Computed values

According to PET-MAD-S 1.6 (machine-learned potential), tetragonal YPtZnAl2 intermetallic (space group No. 107) (remark: without LO-TO splitting) has a highest zone-center phonon of 335 cm-1.
At the SCAN level, the (110) surface of Sr2Sc2O5 (space group C2/m) (7.7 Å film) shows a theoretical smallest direct gap of 3.337 eV.
According to r2SCAN meta-GGA, Ge substituting for In in Ti3In (space group Pm-3m) (1 in 8) has a substitution energy of -0.87 eV.
At the HSE06 hybrid DFT level, vanadium on the Ti site in cubic titanium aluminum carbide (Ti3AlC) (space group No. 221) (1 out of 24) shows a density of states within about 0.4 eV of the Fermi level of 0.475 states/eV per atom.
At the DFT-LDA level, Pb on the Y site (Pb_Y) in tetragonal YSi2 (1 out of 10) (remark: doubtful: it includes the strain energy of another functional's geometry) shows a substitution energy of 3.74 eV.
At the DFT (PBEsol) level, the (100) facet of orthorhombic lanthanum germanide (LaGe) (space group No. 63) (4.5 Å thick film) shows a density of states within about 0.2 eV of the Fermi level of 0.616 states/eV per atom.
According to DFT (PBEsol), Ti on the Sc site (Ti_Sc) in tetragonal ScGeTaO6 (space group No. 102) (1 out of 4) has a net spin moment of the cell of 0.996 μB and a largest spin moment on one atom of 0.423 μB.
According to r2SCAN meta-GGA, tetragonal HfTiCrIr intermetallic (space group No. 139) (remark: doubtful) has a magnetic moment of 0.23 μB/atom.